[r²SCAN+rVV10] TaMo intermetallic in Pm-3m, No. 221: net moment = 0.00 μB/atom